Computed values

formula & space group & case & theory & remark & result \\
\hline
GeH$_3$Cl & Cmc2$_1$, No. 36 & +1% biaxial strain in the (001) plane & r2SCAN+D3(BJ) & - & E$_{strain}$ 0.121 meV/atom; mean biaxial stress (tension positive) 0.126 GPa \\
RbCaH$_3$ (rubidium calcium hydride) & Pm$\bar{3}$m, No. 221 & +2.4% biaxial strain in the (001) plane & PET-OMat-S (machine-learned potential) & - & E$_{strain}$ 3.600 meV/atom; mean biaxial stress (tension positive) 1.206 GPa \\
Au$_2$InBi$_2$ intermetallic & P2$_1$/m, No. 11 & -0.8% biaxial strain in the (100) plane & SevenNet-0 (machine-learned potential) & doubtful: it relaxed to a cell whose proportions differ from the given one's by over 8% & E$_{strain}$ 0.387 meV/atom; mean biaxial stress (tension positive) -0.274 GPa \\
HfNiGa intermetallic & P$\bar{6}$2m, No. 189 & +3% biaxial strain in the (0001) plane, other dimensions held & PET-OMat-S (machine-learned potential) & - & E$_{strain}$ 24.83 meV/atom; mean biaxial stress (tension positive) 7.915 GPa \\
Cd$_2$SnGeAs$_4$ & I$\bar{4}$2m, No. 121 & +4.5% shear strain between [110] and [001] & SevenNet-l3i5 (machine-learned potential) & - & E$_{strain}$ 3.879 meV/atom; shearing stress 0.982 GPa \\
Nb$_5$Se$_4$ (niobium selenide) & I4/m, No. 87 & +0.75% shear strain between [001] and [100] & PET-OMat-S (machine-learned potential) & - & E$_{strain}$ 0.219 meV/atom; shearing stress 0.482 GPa \\
GeF4 & C2/c & +1% biaxial strain in the (010) plane & rVV10 & - & E$_{strain}$ 0.223 meV/atom; mean biaxial stress (tension positive) 0.243 GPa \\
WS$_3$ (tungsten sulfide) & Pm$\bar{3}$m, No. 221 & +0.5% uniaxial strain along [111] & GFN1-xTB (tight binding) & doubtful: the k-mesh, or the interpolation on it, may be too coarse & E$_{strain}$ 0.160 meV/atom; uniaxial stress (+ tensile, − compressive) 0.362 GPa \\